## tetragonal Ni<sub>4</sub>Zn(110) (#87), t<sub>film</sub> = 11.8 Å
MACE-MPA-0 (machine-learned potential) results
surface energy per unit area: 2.7 J/m^2

## tetragonal Zr<sub>6</sub>PtPd(100) (#139), t<sub>film</sub> = 7.0 Å
MACE-MPA-0 (machine-learned potential) results
surface energy per unit area: 1.5 J/m^2

## hexagonal Sc<sub>2</sub>Ni<sub>3</sub>Zn(10-10) (#194), t<sub>film</sub> = 8.6 Å
r2SCAN+rVV10 results
surface energy per unit area: 2.1 J/m^2

## hexagonal Pt<sub>3</sub>Al<sub>2</sub>(0001) (#194), t<sub>film</sub> = 6.5 Å
MEAM (force field) results
surface energy per unit area: 1.4 J/m^2

## CrGe2 (Pnma), (001) surface, 12.3 Å film
PET-OMat-S (machine-learned potential) results
surface energy per unit area: 1.6 J/m^2

## SrGeN2 (I-42d), (110) surface, 8.0 Å film
PET-OMat-S (machine-learned potential) results
surface energy per unit area: 1.0 J/m^2

## tetragonal VPt<sub>8</sub>(110) (#139), t<sub>film</sub> = 5.9 Å
HSE results
remark: doubtful: it includes the strain energy of another functional's geometry
surface energy per unit area: 1.8 J/m^2

## tetragonal Ir<sub>4</sub>Ni<sub>5</sub>(100) (#139), t<sub>film</sub> = 7.8 Å
r²SCAN results
surface energy per unit area: 3.0 J/m^2

## VMoRu (P4/nmm), (001) surface, 9.2 Å film
GGA-PBEsol results
surface energy per unit area: 2.3 J/m^2

## CaIrSn3 (I4mm), (100) surface, 9.5 Å film
PET-OMAD-S (machine-learned potential) results
surface energy per unit area: 0.7 J/m^2

## triclinic ZnVO<sub>3</sub>(001) (#2), t<sub>film</sub> = 5.0 Å
GGA-PBEsol results
surface energy per unit area: 0.5 J/m^2

## rhombohedral Ba<sub>2</sub>Pt(11-20) (#166), t<sub>film</sub> = 9.0 Å
HSE results
remark: doubtful: it includes the strain energy of another functional's geometry
surface energy per unit area: 0.5 J/m^2

## orthorhombic Ag<sub>3</sub>In(100) (#59), t<sub>film</sub> = 9.4 Å
r²SCAN results
surface energy per unit area: 0.8 J/m^2

## MgCu2Zn4 (R-3m), (0001) surface, 18.5 Å film
HSE results
remark: doubtful: it includes the strain energy of another functional's geometry
surface energy per unit area: 1.1 J/m^2

## trigonal Ge<sub>3</sub>SeTe<sub>2</sub>(11-20) (#156), t<sub>film</sub> = 6.1 Å
r²SCAN results
surface energy per unit area: 0.4 J/m^2

## hexagonal MgCuP(10-10) (#186), t<sub>film</sub> = 10.2 Å
HSE results
remark: doubtful: it includes the strain energy of another functional's geometry
surface energy per unit area: 0.9 J/m^2